DFT results

compound; space group; case; method; remark; result; measured
NpCu2Ge2; I4/mmm; Ag(Cu) defect, 1-in-10 replacement; r2SCAN; -; "M_tot per cell 19.48 μB; largest single-site spin moment (m_max) 3.820 μB"; -
Sc8Si4Te3Se; R-3m; -; PET-OMat-S (machine-learned potential); -; mean atomic volume 23 A^3/atom; -
BaCuCrAs2; I-4m2; -; HSE06; -; "D(E) averaged from about 0.2 eV below to about 0.2 eV above E_F 0.283 states/eV per atom; spin polarization near the Fermi level 99.99 %; largest single-site spin moment (m_max) 3.363 μB"; -
Mg2AgGaSe3S; Cm; -; TASK; -; "E_onset (α = 10 μm⁻¹) 3.781 eV; reflectivity at 589 nm 14.06 %; refractive index at 589 nm 2.200; optical extinction coefficient at a wavelength of 589 nm 0.000; refractive index at 193 nm 2.329; optical extinction coefficient at a wavelength of 193 nm 0.824"; -
Hf5NbRh4; P4/mmm; (110) surface plane, thickness t = 7.0 Å; HSE06; doubtful: it includes the strain energy of another functional's geometry; surface energy γ 1.8 J/m^2; -
Zr6ZnSb2; P-62m; (10-10) surface plane, thickness t = 19.8 Å; LDA; -; D(E) averaged from about 0.2 eV below to about 0.2 eV above E_F 0.863 states/eV per atom; -
La2C2O; C2/c; -; PBEsol; -; "cell parameter a 13.64 Å; b lattice parameter 4.290 Å; lattice constant c 6.675 Å; mass per unit volume 5.713 g/cm3; avg. NN distance r_NN 2.007 Å; conventional-cell β 108.9 deg"; -
ZrPtIn; F-43m; (110) surface plane, thickness t = 9.0 Å; PBEsol; -; surface energy γ 1.5 J/m^2; -
Ga2TeSe; Pnma; -; PBEsol+D3; -; formation energy -0.4 eV atom⁻¹; -
Fe2Rh6B; Fm-3m; (111) surface plane, thickness t = 13.4 Å; PBEsol; -; net spin moment 0.9 Bohr magnetons per atom; -
Hf2Se; P6_3/mmc; (10-10) surface plane, thickness t = 11.8 Å; optB86b-vdW; -; WF 4.1 eV; -
Sr3Au2Ge2; C2/m; (001) surface plane, thickness t = 21.7 Å; r2SCAN; -; D(E) averaged from about 0.2 eV below to about 0.2 eV above E_F 0.688 states/eV per atom; -
Ag2GaBS4; I-4; (100) surface, 8.2 Å film; HISS; -; calculated band-gap energy 3.2 eV; -
black P; Cmce; -; HSE06+D3(BJ); -; "calculated largest energy gap near the Fermi level 0.414 eV; calculated energy gap between occupied and unoccupied states 0.414 eV"; band gap 0.3 eV (black phosphorus, bulk)
Sn2Pt2SSe7; P1; S(Sn)× defect, supercell size: 36 atoms; r²SCAN+rVV10; -; "mean radial shift ⟨Δr⟩ of the defect's first neighbours (negative if inward) -0.097 Å; maximum displacement of a host atom from its unrelaxed position 0.161 Å"; -
FeIn2Se4; I-42m; Ag(Fe) defect, 1-in-5 replacement; PBEsol; -; "D(E) averaged from about 0.4 eV below to about 0.4 eV above E_F 0.314 states/eV per atom; spin polarization near the Fermi level -75.03 %; M_tot per cell 17 μB; largest single-site spin moment (m_max) 3.260 μB"; -
Mg6CdZnO8; C2/m; V(O)× defect (site 3 of 4), supercell size: 32 atoms; HSE06; -; "calculated largest energy gap near the Fermi level 2.827 eV; calculated energy gap between occupied and unoccupied states 2.827 eV"; -
tetragonal Pt3Al; P4/mbm; -; HSE12s; -; D(E) averaged from about 0.4 eV below to about 0.4 eV above E_F 0.416 states/eV per atom; -
Fe2Ni; Pnma; -; PET-OMat-S (machine-learned potential); -; lowest optical phonon frequency at Γ (imaginary shown as negative) 96.08 cm^-1; -
Y2SnN; P63/mmc; (11-20) surface, 8.7 Å film; r2SCAN; -; WF 3.0 eV; -
PtSe; P4_2/m; Ne(i)× defect, 32-atom host supercell, Se-rich regime; LAK; doubtful: it includes the strain energy of another functional's geometry; energy of formation 3.1 eV; -
AuCu8; I4/mmm; -; EAM (force field); -; mean atomic volume 12 A^3/atom; -
Sc4Ga2Ge3O15; Cc; -; r²SCAN+rVV10; doubtful; orientationally averaged effective hole mass (harmonic average) 3.489 m_e; -
PbGeSi14C4; P1; -; PET-MAD-S 1.6 (machine-learned potential); -; formation energy 0.3 eV atom⁻¹; -
Sc2TaNbO8; Immm; -; PBEsol; -; "orientationally averaged effective hole mass (harmonic average) 2.087 m_e; G_H 93.38 GPa; Young's modulus (Voigt–Reuss–Hill average) 242.6 GPa; highest zone-center phonon frequency of the computed cell 806.3 cm^-1; ν_VRH 0.299; polycrystalline longitudinal sound velocity 7.514 km s⁻¹"; -
TiNi4Cu3; Fmmm; vanadium dopant on a Ti site, 1-in-4 replacement; r²SCAN+SOC; -; D(E) averaged from about 0.4 eV below to about 0.4 eV above E_F 0.647 states/eV per atom; -
LaScGe2O7; C2; -; HSE06; -; "cell parameter a 7.055 Å; b lattice parameter 8.958 Å; lattice constant c 4.865 Å"; -
YHfPt6; P4/mmm; -; HSE06; -; D(E) averaged from about 0.4 eV below to about 0.4 eV above E_F 0.425 states/eV per atom; -
TiFeCoGa; F-43m; Fe(Co)× defect, supercell size: 32 atoms; LDA; -; D(E) averaged from about 0.4 eV below to about 0.4 eV above E_F 0.661 states/eV per atom; -
Ca3Pd2Ga3Ge; P31m; neutral Ga vacancy, 27-atom cell, from the pure elements; HSE06; doubtful: it includes the strain energy of another functional's geometry; energy of formation 1.1 eV; -
TaV2Mn3; P4/mmm; neutral Mn vacancy (next to 6 Mn, 4 Ta and 4 V), 24-atom cell, from the pure elements; MACE-MPA-0 (machine-learned potential); -; energy of formation 2.6 eV; -
In7P6Sb; Cm; Pb(In) defect (site 5 of 7), 1-in-21 replacement; HSE06; -; calculated energy gap between occupied and unoccupied states 0.000 eV; -